Relaxed structures from a DFT study of Zn on Al's site near the interface of amorphous Al2O3 on amorphous InGaZnO4

They can include metastable forms and reference structures, such as a clean host or a free molecule. Learned potentials proposed many of the starting structures, and made any amorphous part.

A periodic cell (Al51Ga20In20O158Zn21, charge +1), relaxed in r2SCAN:
270
Lattice="11 0 0 0 11 0 0 0 25.6374" pbc="T T T"
O 7.577 9.486 0.233
O 0.282 9.924 0.242
Ga 8.306 3.761 0.317
In 2.582 3.968 0.499
Zn 6.954 0.26 0.697
Zn 3.549 0.565 0.694
O 5.716 7.19 0.662
Ga 5.702 5.308 1.081
O 8.98 5.34 1.095
In 3.591 7.528 1.082
O 1.402 7.731 1.141
In 9.417 9.101 1.055
O 5.853 3.24 1.18
In 10.959 6.154 1.172
O 3.848 5.399 1.333
O 9.094 2.678 1.617
Zn 0.001 2.909 1.645
O 3.348 9.834 1.605
O 0.412 0.982 1.746
O 3.088 2.227 1.656
Zn 1.47 9.658 1.841
O 0.94 4.49 2.195
O 5.834 0.309 2.373
O 9.65 7.559 2.542
O 8.791 10.621 2.465
Ga 5.805 2.144 2.587
O 6.412 5.574 2.87
Zn 8.461 5.828 2.947
Ga 10.362 0.328 3.089
O 4.322 7.723 3.088
Ga 2.853 2.066 3.453
Zn 8.865 2.911 3.513
O 0.4 9.755 3.494
In 4.283 9.911 3.491
O 1.06 6.743 3.722
O 7.168 2.13 3.834
O 4.607 2.726 3.904
Zn 4.996 4.735 3.973
Ga 1.349 4.902 3.985
Ga 10.741 8.008 3.974
In 7.375 10.954 4.133
O 2.935 0.409 4.187
O 9.375 4.582 4.267
Zn 2.885 7.153 4.258
In 6.059 7.355 4.28
O 1.644 3.041 4.389
O 10.116 1.506 4.488
O 6.026 9.421 4.496
O 3.218 5.226 4.583
O 7.947 6.934 5.012
Zn 1.605 10.235 5.013
O 2.963 8.879 5.096
Ga 5.732 2.475 5.51
O 6.182 4.287 5.549
O 8.767 10.105 5.479
Zn 0.147 3.002 5.683
O 10.665 8.175 5.776
O 0.87 4.953 5.922
O 6.616 0.955 5.958
In 8.303 5.032 5.968
O 5.073 6.858 6.111
In 2.82 4.123 6.415
In 9.771 0.596 6.468
O 4.162 2.408 6.613
In 8.679 8.28 6.59
Zn 0.305 6.587 6.737
O 0.842 10.825 6.706
In 3.914 8.357 6.884
Zn 2.755 0.99 7.056
O 9.755 2.68 7.059
O 1.53 2.6 7.219
Zn 5.671 5.423 7.342
O 4.166 10.461 7.267
O 9.423 6.339 7.4
O 1.776 7.756 7.553
In 6.373 10.861 7.66
O 7.46 4.45 7.799
O 7.062 8.857 7.802
Ga 0.824 9.35 7.842
O 8.447 0.469 8.135
O 4.02 4.564 8.108
In 8.082 2.583 8.53
Ga 4.4 2.738 8.591
O 10.125 9.114 8.574
O 6.068 1.926 8.689
In 0.234 3.088 8.796
Zn 8.538 5.549 9.025
O 4.218 8.381 8.999
O 3.324 1.199 9.104
O 5.973 6.155 9.229
Ga 3.89 10.279 9.163
O 1.967 9.826 9.308
Zn 2.311 7.732 9.508
O 10.957 1.18 9.596
In 6.32 8.19 9.649
O 9.44 3.829 9.718
O 5.701 10.416 9.788
In 9.368 10.959 9.969
Zn 1.67 0.572 10.107
O 1.581 3.938 10.136
Ga 9.998 7.949 10.066
Ga 4.711 5.302 10.233
O 0.533 7.001 10.224
O 8.349 7.089 10.22
O 4.466 3.454 10.434
Zn 6.111 1.249 10.572
O 8.057 1.513 10.587
O 3.245 6.471 10.676
Ga 2.828 3.082 11.276
O 9.745 9.389 11.259
In 1.408 5.598 11.493
O 2.191 1.434 11.729
In 9.145 2.886 11.722
O 3.374 9.318 11.842
Zn 7.538 6.272 11.942
O 5.911 8.492 11.941
O 5.446 5.913 11.95
Ga 4.268 7.511 11.957
O 5.194 1.196 12.237
O 8.098 4.521 12.409
Zn 4.973 10.306 12.41
O 10.908 4.001 12.491
O 2.743 4.354 12.607
O 10.167 1.254 12.704
Ga 9.807 8.822 13.027
Ga 0.986 1.164 13.071
O 10.959 5.419 13.136
O 0.536 8.079 13.14
O 8.284 7.709 13.176
Ga 2.232 8.99 13.288
Zn 4.393 4.915 13.387
O 3.258 7.237 13.454
Ga 5.921 1.998 13.681
O 7.778 2.148 13.732
Ga 6.707 8.42 13.775
O 1.436 10.615 13.901
O 5.863 3.804 14
Al 7.728 4.035 14.065
O 6.25 10.17 14.058
O 1.02 2.456 14.322
Al 0.054 3.927 14.312
O 9.525 9.899 14.482
In 9.297 1.025 14.742
Zn 0.657 6.935 14.694
O 9.39 3.714 14.913
O 7.465 5.548 15.033
O 3.08 9.149 15.049
O 5.714 7.583 15.196
O 4.18 5.629 15.317
Al 3.676 7.448 15.292
O 5.349 1.419 15.38
O 10.092 7.179 15.67
Al 1.926 10.343 15.66
Al 6.194 10.89 15.668
O 3.114 3.326 15.841
Al 5.852 5.643 15.827
O 2.087 6.694 15.804
O 0.773 4.303 15.925
Al 9.784 8.928 15.973
Al 1.449 2.474 16.081
Al 2.552 4.992 16.093
Al 8.551 6.469 16.149
O 7.849 0.256 16.207
O 2.231 0.925 16.287
O 8.111 8.294 16.311
O 10.525 1.853 16.439
Al 4.626 2.699 16.434
O 0.41 9.619 16.371
Al 9.654 3.434 16.742
O 5.742 4.069 16.803
O 5.495 9.74 16.789
Al 6.462 8.209 16.933
O 8.875 5.048 17.224
O 8.009 2.715 17.297
O 6.709 6.379 17.336
O 4.026 7.616 17.304
Al 7.244 4.247 17.692
O 2.7 10.087 17.659
Al 7.891 1.043 17.796
O 4.292 1.862 17.932
O 2.553 5.134 17.874
Al 4.178 9.273 17.864
O 1.531 2.554 18.027
Al 2.621 0.987 18.14
Al 0.946 9.53 18.086
Al 2.744 6.827 18.299
O 10.3 3.452 18.494
O 1.376 7.89 18.533
O 10.207 9.057 18.638
O 6.472 0.467 18.658
Al 10.894 1.744 18.665
Al 1.181 4.264 18.675
O 6.731 8.473 18.714
O 0.889 0.178 18.822
O 9.334 0.756 18.758
O 0.12 5.688 18.886
Al 9.456 5.006 19.22
Al 7.205 6.772 19.157
O 8.946 6.792 19.296
Al 10.709 7.39 19.272
O 7.452 4.708 19.37
Al 5.103 1.464 19.49
O 4.539 9.317 19.641
Al 9.476 10.26 19.697
Al 6.371 9.927 19.817
O 3.318 0.837 19.893
O 3.446 6.716 19.939
O 5.94 6.365 20.341
O 0.465 1.898 20.444
O 1.887 4.207 20.364
O 5.973 2.769 20.458
O 7.983 10.15 20.534
Al 0.987 0.178 20.727
Al 4.832 7.734 20.741
Al 6.14 4.601 20.805
O 5.555 0.32 20.895
O 2.051 9.723 20.854
O 9.768 4.685 20.952
O 0.106 7.437 21.004
Al 3.746 10.427 20.973
Al 2.95 5.457 21.064
O 10.444 10.381 21.113
Al 1.303 2.969 21.503
O 6.199 8.747 21.461
O 4.381 4.561 21.643
Al 6.591 1.635 21.832
Al 0.06 5.756 21.829
Al 1.654 8.147 21.781
O 3.614 8.236 22.009
O 1.832 6.261 22.169
Al 7.58 9.594 22.162
O 8.258 2.328 22.26
O 7.183 4.846 22.309
Al 8.861 4.178 22.398
O 1.014 0.469 22.541
O 2.705 2.446 22.516
O 0.443 3.963 22.648
O 3.865 10.911 22.78
Al 4.149 3.366 22.932
Al 10.611 10.243 22.892
O 6.979 0.088 23.02
O 9.062 9.072 23.008
O 5.611 2.388 23.14
O 9.791 5.927 23.105
Al 2.479 0.848 23.326
O 0.765 8.848 23.281
O 5.027 6.431 23.609
Al 4.152 7.904 23.639
Al 6.584 5.759 23.716
Al 9.29 7.455 23.775
Al 5.347 10.825 23.767
Al 8.707 1.722 23.884
O 10.005 0.536 24.198
O 9.313 3.538 24.211
O 7.586 7.164 24.198
Al 0.098 3.947 24.342
O 5.369 9.116 24.257
O 4.069 3.485 24.698
O 2.838 8.054 24.773
O 2.15 0.545 24.986
Al 5.72 2.647 25.033
Al 1.053 8.399 25.02
O 6.706 4.61 25.104
O 7.507 1.951 25.195
O 1 5.162 25.221
O 10.275 7.668 25.242
Al 6.571 8.223 25.209
O 5.199 0.813 25.25
O 0.587 2.59 25.354
Al 0.444 0.759 25.514

A periodic cell (Al51Ga20In20O158Zn21, net moment 1 μB), relaxed in r2SCAN:
270
Lattice="11 0 0 0 11 0 0 0 25.6374" pbc="T T T"
O 7.579 9.48 0.225
O 0.284 9.917 0.242
Ga 8.303 3.757 0.318
In 2.576 3.954 0.493
Zn 6.945 0.252 0.679
Zn 3.554 0.545 0.687
O 5.719 7.187 0.669
Ga 5.698 5.301 1.083
O 8.974 5.333 1.1
In 3.587 7.517 1.078
O 1.397 7.72 1.132
In 9.417 9.09 1.056
O 5.849 3.227 1.178
In 10.954 6.146 1.172
O 3.843 5.39 1.315
O 3.082 2.21 1.641
O 9.086 2.667 1.612
Zn 10.991 2.894 1.643
O 3.352 9.81 1.59
O 0.409 0.971 1.744
Zn 1.475 9.642 1.842
O 0.934 4.474 2.183
O 5.828 0.288 2.348
O 9.649 7.545 2.54
O 8.803 10.598 2.471
Ga 5.811 2.118 2.579
O 6.402 5.552 2.872
Zn 8.454 5.814 2.96
Ga 10.375 0.304 3.097
O 4.311 7.699 3.088
Ga 2.848 2.034 3.438
Zn 8.861 2.882 3.515
O 0.409 9.73 3.496
In 4.287 9.881 3.483
O 1.063 6.724 3.704
O 7.172 2.087 3.826
O 4.603 2.687 3.891
Zn 4.998 4.697 3.984
Ga 1.345 4.88 3.972
Ga 10.742 7.983 3.975
O 2.915 0.363 4.14
In 7.389 10.922 4.139
O 9.357 4.556 4.266
Zn 2.885 7.126 4.272
In 6.045 7.324 4.295
O 1.639 3.012 4.37
O 10.114 1.475 4.493
O 6.039 9.388 4.459
O 3.212 5.193 4.563
O 7.937 6.903 5.018
Zn 1.616 10.198 5.027
O 2.973 8.844 5.119
Ga 5.708 2.423 5.511
O 6.175 4.229 5.544
O 8.777 10.076 5.495
Zn 0.119 2.974 5.664
O 10.662 8.132 5.774
O 6.575 0.89 5.939
O 0.852 4.921 5.894
In 8.284 4.995 5.975
O 5.056 6.826 6.119
In 2.792 4.059 6.38
In 9.777 0.564 6.499
O 4.129 2.336 6.586
In 8.68 8.251 6.615
Zn 0.295 6.544 6.744
O 0.841 10.769 6.717
In 3.887 8.303 6.931
O 9.711 2.656 7.03
Zn 2.721 0.94 7.098
O 1.487 2.55 7.187
O 4.137 10.407 7.304
Zn 5.644 5.399 7.372
O 9.415 6.298 7.394
O 1.759 7.697 7.585
In 6.345 10.826 7.67
O 7.428 4.445 7.808
O 7.033 8.817 7.804
Ga 0.812 9.299 7.87
O 3.986 4.518 8.037
O 8.421 0.435 8.141
In 8.067 2.568 8.52
O 6.057 1.889 8.644
Ga 4.392 2.719 8.554
O 10.108 9.046 8.568
In 0.233 3.067 8.799
Zn 8.542 5.523 9.035
O 4.188 8.335 9.045
O 3.31 1.177 9.111
Ga 3.864 10.23 9.211
O 5.917 6.125 9.254
O 1.941 9.774 9.333
O 10.936 1.12 9.5
Zn 2.26 7.632 9.562
O 9.434 3.811 9.675
In 6.303 8.157 9.669
O 5.684 10.4 9.803
In 9.332 10.96 9.991
Zn 1.628 0.529 10.099
O 1.649 3.897 10.063
Ga 9.985 7.916 10.096
O 8.319 7.07 10.216
Ga 4.697 5.288 10.322
O 0.486 6.922 10.288
O 4.52 3.423 10.382
Zn 6.084 1.264 10.554
O 8.035 1.534 10.579
O 3.2 6.416 10.748
Ga 2.876 3.011 11.211
O 9.684 9.38 11.247
In 1.298 5.421 11.579
O 2.176 1.396 11.691
In 9.15 2.874 11.732
O 3.39 9.342 11.832
O 5.442 5.92 11.996
Zn 7.539 6.3 11.97
Ga 4.238 7.509 11.977
O 5.906 8.481 11.956
O 5.203 1.217 12.24
O 10.936 3.753 12.347
O 8.126 4.556 12.405
Zn 4.989 10.318 12.41
O 2.842 4.239 12.552
O 10.154 1.143 12.691
Ga 9.799 8.916 13.047
Ga 0.975 1.212 13.053
O 8.3 7.749 13.196
O 0.53 8.265 13.17
Ga 2.248 9.058 13.296
Zn 4.379 4.895 13.421
O 0.46 5.577 13.506
O 3.249 7.294 13.489
Ga 5.941 2.03 13.677
O 7.799 2.173 13.709
Ga 6.709 8.436 13.788
O 1.519 10.705 13.913
O 5.897 3.833 14.021
Al 7.766 4.067 14.062
O 6.248 10.188 14.062
Al 0.096 3.988 14.187
O 1.004 2.472 14.333
O 9.504 9.954 14.524
Zn 0.653 7.037 14.693
In 9.322 1.08 14.758
O 9.43 3.737 14.867
O 7.491 5.582 15.039
O 3.09 9.185 15.084
O 5.712 7.598 15.204
O 4.165 5.653 15.324
Al 3.66 7.472 15.305
O 5.35 1.451 15.371
Al 1.942 10.399 15.656
Al 6.199 10.922 15.668
O 3.097 3.366 15.836
Al 5.855 5.665 15.809
O 10.127 7.261 15.771
O 2.07 6.735 15.864
O 0.703 4.256 16.011
Al 9.781 8.993 16.019
Al 1.432 2.491 16.083
Al 2.501 5.016 16.103
Al 8.575 6.527 16.148
O 7.847 0.304 16.206
O 2.263 0.967 16.304
O 8.09 8.342 16.299
Al 4.621 2.74 16.42
O 0.423 9.694 16.372
O 10.546 1.858 16.475
Al 9.784 3.531 16.691
O 5.758 4.093 16.793
O 5.5 9.775 16.794
Al 6.449 8.228 16.927
O 8.917 5.101 17.215
O 8.072 2.769 17.261
O 6.718 6.4 17.333
O 4.039 7.646 17.314
Al 7.285 4.282 17.649
O 2.709 10.13 17.687
Al 7.908 1.11 17.779
O 4.307 1.907 17.928
O 2.553 5.152 17.883
Al 4.18 9.305 17.86
Al 2.637 1.029 18.144
O 1.547 2.566 18.052
Al 0.955 9.57 18.076
Al 2.73 6.855 18.274
O 10.33 3.494 18.498
O 1.376 7.934 18.54
Al 10.894 1.77 18.642
O 10.194 9.09 18.606
O 6.492 0.513 18.654
Al 1.174 4.282 18.669
O 6.723 8.493 18.712
O 0.88 0.197 18.837
O 9.33 0.795 18.767
O 0.135 5.726 18.904
Al 7.206 6.788 19.143
Al 9.466 5.037 19.203
O 7.46 4.733 19.345
O 8.948 6.824 19.298
Al 10.708 7.426 19.261
Al 5.122 1.501 19.477
O 4.544 9.349 19.642
Al 9.478 10.291 19.682
Al 6.378 9.957 19.8
O 3.337 0.88 19.89
O 3.443 6.74 19.922
O 5.944 6.386 20.337
O 0.453 1.914 20.449
O 1.885 4.223 20.363
O 5.987 2.796 20.458
O 7.987 10.161 20.525
Al 0.976 0.197 20.726
Al 4.83 7.757 20.725
Al 6.152 4.622 20.788
O 5.567 0.348 20.888
O 9.765 4.708 20.94
O 2.064 9.755 20.864
Al 2.95 5.478 21.044
O 0.103 7.473 20.998
Al 3.755 10.469 20.956
O 10.44 10.384 21.108
Al 1.299 2.986 21.495
O 6.193 8.767 21.464
O 4.381 4.58 21.634
Al 6.597 1.655 21.826
Al 0.054 5.78 21.806
Al 1.66 8.165 21.771
O 3.612 8.225 22.008
O 1.823 6.272 22.152
Al 7.582 9.605 22.15
O 8.266 2.338 22.258
O 7.189 4.856 22.303
Al 8.873 4.191 22.39
O 1.006 0.478 22.546
O 2.7 2.457 22.513
O 0.426 3.967 22.642
O 3.868 10.925 22.769
Al 4.148 3.38 22.92
Al 10.61 10.246 22.887
O 6.982 0.097 23.017
O 9.058 9.077 23.004
O 5.614 2.404 23.132
O 9.79 5.938 23.093
Al 2.477 0.856 23.319
O 0.766 8.855 23.279
O 5.029 6.428 23.626
Al 4.151 7.899 23.634
Al 6.586 5.755 23.715
Al 9.286 7.461 23.769
Al 5.349 10.822 23.753
Al 8.707 1.726 23.881
O 10.001 0.535 24.2
O 9.311 3.544 24.214
O 7.586 7.161 24.199
Al 0.097 3.942 24.337
O 5.365 9.115 24.255
O 4.065 3.484 24.689
O 2.835 8.047 24.767
O 2.152 0.539 24.979
Al 5.716 2.647 25.025
Al 1.052 8.395 25.015
O 6.702 4.606 25.104
O 5.197 0.812 25.234
O 7.504 1.95 25.188
O 0.997 5.157 25.217
O 10.271 7.665 25.236
Al 6.566 8.218 25.207
O 0.587 2.584 25.349
Al 0.446 0.75 25.511

A periodic cell (Al51Ga20In20O158Zn21, charge +1), relaxed in r2SCAN:
270
Lattice="11 0 0 0 11 0 0 0 25.6374" pbc="T T T"
O 7.564 9.489 0.217
O 0.264 9.913 0.21
Ga 8.295 3.758 0.308
In 2.563 3.971 0.5
Zn 6.949 0.264 0.699
Zn 3.533 0.568 0.69
O 5.698 7.193 0.659
In 9.404 9.098 1.042
Ga 5.685 5.309 1.073
O 8.96 5.339 1.082
In 3.571 7.531 1.082
O 1.383 7.728 1.127
O 5.828 3.24 1.171
In 10.941 6.146 1.156
O 3.831 5.402 1.324
O 9.084 2.677 1.608
Zn 10.994 2.901 1.635
O 3.327 9.842 1.608
O 0.387 0.969 1.724
O 3.072 2.224 1.657
Zn 1.448 9.662 1.819
O 0.928 4.493 2.173
O 5.82 0.314 2.368
O 8.77 10.619 2.45
O 9.645 7.556 2.521
Ga 5.783 2.147 2.579
O 6.396 5.575 2.855
Zn 8.444 5.833 2.938
Ga 10.344 0.322 3.079
O 4.299 7.729 3.084
Ga 2.846 2.062 3.457
Zn 8.859 2.909 3.506
O 0.39 9.755 3.48
In 4.249 9.915 3.502
O 1.057 6.738 3.712
O 7.151 2.143 3.825
O 4.598 2.727 3.906
Zn 4.989 4.735 3.965
Ga 1.335 4.901 3.976
Ga 10.736 8.003 3.953
In 7.357 10.959 4.126
O 2.91 0.416 4.222
O 9.383 4.585 4.246
O 1.608 3.044 4.342
Zn 2.878 7.146 4.271
In 6.038 7.362 4.269
O 10.094 1.495 4.478
O 6.003 9.43 4.489
O 3.21 5.216 4.574
O 7.936 6.935 4.969
Zn 1.565 10.221 5.037
O 2.938 8.878 5.099
Ga 5.766 2.494 5.501
O 6.195 4.311 5.532
O 8.75 10.106 5.464
Zn 0.156 2.978 5.654
O 10.653 8.179 5.749
O 0.879 4.958 5.935
In 8.321 5.046 5.949
O 6.66 0.98 5.968
O 5.047 6.868 6.096
In 2.837 4.142 6.422
In 9.752 0.58 6.474
In 8.663 8.278 6.549
O 4.208 2.443 6.611
Zn 0.317 6.615 6.731
O 0.802 10.812 6.725
In 3.904 8.38 6.885
Zn 2.818 1.001 7.016
O 9.789 2.659 7.048
O 1.568 2.568 7.15
O 4.17 10.491 7.25
Zn 5.689 5.436 7.322
O 9.419 6.375 7.369
O 1.752 7.785 7.592
In 6.409 10.894 7.675
O 7.495 4.462 7.777
O 7.063 8.87 7.768
Ga 0.825 9.386 7.916
O 4.038 4.58 8.118
O 8.482 0.481 8.186
In 8.13 2.613 8.54
Ga 4.441 2.753 8.591
O 6.118 1.974 8.694
In 0.285 3.067 8.727
O 10.143 9.171 8.684
Zn 8.534 5.612 9.003
O 4.223 8.414 8.977
O 3.341 1.24 9.102
O 6.006 6.159 9.192
Ga 3.919 10.32 9.158
O 2.002 9.866 9.34
O 9.532 3.914 9.633
Zn 2.345 7.765 9.551
In 6.335 8.206 9.615
O 10.986 1.236 9.682
O 5.724 10.494 9.743
In 9.403 0.001 10.055
Zn 1.708 0.602 10.136
O 1.641 3.901 10.062
Ga 4.726 5.318 10.192
Ga 10.016 7.996 10.161
O 0.578 7.093 10.336
O 8.392 7.106 10.25
O 4.52 3.459 10.441
Zn 6.183 1.303 10.587
O 8.143 1.631 10.618
O 3.256 6.455 10.677
Ga 2.871 3.079 11.238
In 1.362 5.522 11.436
O 9.839 9.43 11.392
In 9.344 3.087 11.624
O 5.965 8.449 11.703
O 2.232 1.453 11.766
O 5.458 5.894 11.931
Ga 4.332 7.519 11.931
O 3.432 9.315 11.865
Zn 7.489 6.352 11.978
O 5.304 1.111 12.266
O 10.864 4.448 12.434
O 8.053 4.525 12.379
Zn 5.205 10.177 12.382
O 2.738 4.334 12.585
O 10.187 1.385 12.752
Ga 1.006 1.207 13.086
O 8.369 7.691 13.245
Ga 9.908 8.798 13.151
Zn 4.406 4.897 13.292
Ga 2.27 8.964 13.268
O 0.582 7.983 13.406
O 3.307 7.24 13.456
Ga 5.921 2.007 13.701
O 7.753 2.156 13.876
O 1.404 10.608 13.861
O 5.856 3.828 14.033
Al 7.758 4.027 14.041
Al 0.012 3.925 14.057
O 6.344 10.094 14.124
O 1.022 2.533 14.344
Ga 7.13 8.459 14.333
O 9.487 9.846 14.621
In 9.273 0.989 14.733
O 9.445 3.771 14.865
O 7.5 5.544 15.038
O 3.148 9.201 15.017
O 0.921 4.995 15.234
O 4.187 5.624 15.247
Zn 0.709 7.216 15.213
Al 3.794 7.51 15.209
O 5.689 7.53 15.241
O 5.309 1.409 15.387
Al 1.945 10.353 15.59
Al 6.191 10.901 15.696
Al 5.863 5.56 15.753
O 3.032 3.349 15.889
Al 1.397 2.412 16.11
Al 2.692 5.077 16.071
O 2.321 6.904 16.125
O 10.042 7.254 16.073
O 7.899 8.318 16.167
O 7.854 0.205 16.258
O 2.249 0.908 16.272
Al 8.483 6.444 16.278
Al 9.713 9.014 16.268
O 0.484 9.585 16.326
O 10.493 1.786 16.397
Al 4.568 2.685 16.435
O 0.52 4.148 16.41
Al 9.648 3.399 16.705
O 5.699 4.055 16.806
O 5.48 9.777 16.815
Al 6.239 8.116 17.014
O 8.853 4.977 17.245
O 7.977 2.687 17.267
O 6.76 6.329 17.336
O 4.281 7.663 17.448
Al 7.212 4.209 17.703
O 2.711 10.095 17.692
Al 7.873 1.036 17.815
O 4.273 1.85 17.942
O 2.599 5.128 17.856
Al 4.204 9.348 17.926
Al 0.981 9.541 18.043
O 1.508 2.492 18.051
Al 2.618 0.976 18.157
Al 2.771 6.873 18.167
O 10.091 9.074 18.401
O 10.262 3.393 18.503
O 1.35 7.905 18.514
Al 1.2 4.259 18.605
O 6.457 0.463 18.684
Al 10.872 1.725 18.727
O 6.748 8.453 18.731
O 0.854 0.141 18.829
O 9.314 0.75 18.778
O 0.116 5.655 18.833
Al 9.454 4.963 19.179
Al 7.203 6.743 19.177
O 8.948 6.774 19.223
Al 10.702 7.353 19.183
O 7.425 4.697 19.377
Al 5.092 1.461 19.506
O 4.553 9.345 19.68
Al 9.463 10.225 19.656
Al 6.375 9.915 19.84
O 3.307 0.833 19.907
O 3.413 6.742 19.882
O 1.875 4.185 20.312
O 5.918 6.359 20.341
O 0.452 1.857 20.474
O 5.952 2.771 20.457
O 7.992 10.13 20.538
Al 0.986 0.138 20.73
Al 4.806 7.727 20.726
Al 6.111 4.595 20.809
O 2.068 9.705 20.841
O 5.552 0.328 20.917
O 9.744 4.688 20.92
O 0.076 7.445 20.923
Al 2.924 5.463 20.989
Al 3.749 10.432 20.996
O 10.46 10.29 21.059
Al 1.292 2.979 21.48
O 6.192 8.739 21.465
O 4.342 4.563 21.619
Al 1.64 8.126 21.739
Al 6.574 1.642 21.839
Al 0.024 5.768 21.78
O 3.601 8.205 22.005
O 1.794 6.251 22.1
O 8.243 2.328 22.248
Al 7.565 9.591 22.172
O 7.165 4.844 22.302
Al 8.848 4.181 22.382
O 1 0.408 22.539
O 2.675 2.436 22.506
O 0.415 3.964 22.618
O 3.85 10.908 22.789
Al 4.115 3.375 22.923
Al 10.595 10.203 22.869
O 6.968 0.089 23.028
O 9.049 9.065 23.002
O 5.588 2.404 23.133
O 9.766 5.935 23.063
Al 2.454 0.84 23.322
O 0.741 8.798 23.251
O 5.009 6.412 23.612
Al 4.139 7.888 23.635
Al 6.57 5.752 23.714
Al 9.273 7.447 23.768
Al 5.335 10.819 23.774
Al 8.693 1.72 23.873
O 9.987 0.527 24.17
O 9.299 3.543 24.192
O 7.57 7.161 24.192
O 5.355 9.107 24.247
Al 0.088 3.939 24.319
O 4.04 3.483 24.69
O 2.824 8.05 24.765
O 2.133 0.544 24.982
Al 5.7 2.653 25.025
Al 1.037 8.381 25.002
O 6.689 4.605 25.098
O 5.186 0.816 25.247
O 7.494 1.956 25.185
O 0.984 5.158 25.196
O 10.258 7.655 25.23
Al 6.557 8.221 25.207
O 0.565 2.582 25.334
Al 0.421 0.751 25.494
